Simulation summary

Task: estimate the ωB97M-V//ωB97X-D3(BJ) result for the gas-phase dissociative ionization e⁻ + TeBr → Te + Br⁺ + 2 e⁻ (remark: not checked against measurements).
Answer: thermochemical onset at 0 K 13.85 eV

Q: What does GGA-PBEsol give for randomly distributed C interstitials in Ti [P6_3/mmc, No. 194] (6.2 per 100 lattice sites)?
A: The typical C–C nearest-neighbor distance is 3.38 Å, the typical dNN(C→Ti) is 2.07 Å and the typical Ti–Ti nearest-neighbor distance is 2.83 Å.

Q: What does PBEsol on HSE06 geometries give for a P(i) center in zinc-blende GaP [F-43m, No. 216] (charge 0, spin 1/2, about Cs symmetry, nucleus: P with 4 Ga at 2.32 to 2.36 Å, 3.79 Å from the atom with the most spin, mean of 2 alike) (remark: the isotropic part lacks core polarization; in a test radical the isotropic part was over 25% off the all-electron value)?
A: The isotropic component of the phosphorus-31 hyperfine tensor is 50.4 MHz and the anisotropic part of the ³¹P hyperfine tensor, (A∥ − a_iso)/2 is 5.89 MHz.

Q: What does ωB97M-V//r2SCAN+rVV10 give for ClF3 adsorbed on monolayer MoS2 (freestanding) (coverage 0.72 per nm², intact) (remark: not checked against measurements)?
A: The electronic adsorption energy ΔE_ads, exothermic negative is -0.21 eV.

Task: estimate the r2SCAN+rVV10 result for SiH3(NiPr2)/m-ZrO2(-111) (clean surface) (coverage 0.75 per nm², intact).
Answer: Bader charge on the adsorbate (net, positive for electron loss) 0.18 e and ΔE_vac on adsorption -0.23 eV

Task: estimate the r2SCAN+rVV10 result for monoclinic (P21/c) Hf0.5Zr0.5O2 with Ge on 6.25% of the cation sites (clamped to the polar phase's (111) plane at -2% biaxial strain, in its own lowest orientation, one quasi-random Hf15Zr15Ge2O64 cell) (remark: the monoclinic phase is strongly distorted).
Answer: effective number of nearest neighbors of Ge 5.4, mean bond length of germanium atoms 1.898 Å, effective number of nearest neighbors of Hf 6.3, mean bond length of hafnium atoms 2.110 Å, effective number of nearest neighbors of Zr 6.2 and mean bond length of zirconium atoms 2.115 Å

Task: estimate the r2SCAN ΔSCF result for an O atom (bonded to 2 Si at 1.62 to 1.64 Å with an angle of 130°; 4.7 Å into the amorphous SiO2 from the electrode's outer plane) in a stack of W(110)/a-SiO2/W(110) MIM structure with 1.8 added oxygen atoms per nm² (remark: atoms' shifts narrowly missed their lab check; one small model of the interface; the stack has a lower, rebuilt form; the shift's zero is unsure by a few tenths of an eV).
Answer: O 1s BE shift (reference: mean peak position in amorphous SiO2, 3–5.5 Å from the metal) 0.08 eV

Q: What does ωB97M(2)//PBE0-D3(BJ) give for the gas-phase reaction [Ti(NMe2)4]2 → 2 Ti(NMe2)4 (remark: not checked against measurements; the dimer is a loose pair)?
A: The dissociation enthalpy ΔH at 298 K is 24.2 kJ/mol.